First-principles data

[HSE] thallium manganese tin bromide TlMnSnBr6 [P312]: max abs(m) in Mn atomic spheres = 4.55 μ_B, max abs(m) in Sn atomic spheres = 0.24 μ_B
[r²SCAN] LaPt3 intermetallic [R-3m]: σ_abs/V for a small spherical nanoparticle in water at λ = 400–700 nm = 13 μm²/μm³, σ_abs/V for a small spherical nanoparticle in water at λ = 700–1350 nm = 4.2 μm²/μm³
[r²SCAN] Zr3PdPt2Al3 intermetallic [P-62m]: absorptive part of the interband relative permittivity at 3 eV = 12, absorptive part of the interband relative permittivity at 5 eV = 13
[r²SCAN] SrZnZr2N4 [Cmcm]: CBM effective mass = 0.59 mₑ
[r²SCAN] Co2Ni5Pt4 intermetallic [C2/m]: electronic density of states N(EF) with SO coupling = 0.92 per eV per atom, cohesive energy with SOC = 4.80 eV/atom
[r²SCAN+rVV10] C14H22CoN4O12 [P-1]: average volume of nitrogen atoms by Bader partitioning = 13.7 Å3, average volume of hydrogen atoms by Bader partitioning = 3.9 Å3, average volume of cobalt atoms by Bader partitioning = 9.5 Å3, average volume of carbon atoms by Bader partitioning = 7.3 Å3, average volume of oxygen atoms by Bader partitioning = 16.8 Å3
[r²SCAN] Ca2IrPt3Ga4 intermetallic [P-4m2]: σ_abs/V for a small spherical nanoparticle in water at λ = 400–700 nm = 22 μm²/μm³, σ_abs/V for a small spherical nanoparticle in water at λ = 700–1350 nm = 5.1 μm²/μm³
[r²SCAN+rVV10] C11H14N2O7S [P21]: CBM effective mass = 25.00 mₑ
[r²SCAN] SnSiF6 [Fm-3m]: DOS effective mass md* of the conduction band = 2.0 mₑ, electron effective density of states (Nc) at 300 K = 7e+19 cm⁻³, spacing of the two lowest CBs = 1.29 eV, effective mass (holes) = 2.9 mₑ, effective hole mass for density of states calculations = 11 mₑ, valence-band effective DOS at 300 K = 9.1e+20 cm⁻³
[r²SCAN] Ba2In3Al4Sn [P-4m2]: worst-axis resistivity scaling figure of merit ρ0 × λ = 116 ×10⁻¹⁶ Ω m²
[r²SCAN] ZnAl8 [I4/mmm]: worst-axis resistivity scaling figure of merit ρ0 × λ = 6.88 ×10⁻¹⁶ Ω m²
[r²SCAN+rVV10 shifted to the HSE06 gap] lanthanum osmium iodide La6OsI10 [P-1]: theoretical offset of the absorption onset above the band gap = 0.09 eV, absorption threshold for vertical transitions at α = 10 μm⁻¹ = 2.01 eV, 589 nm absorption coefficient due to k-conserving transitions = 10 per μm, η_max of an ideal 0.5 μm thick solar cell (direct transitions only) = 20.7 %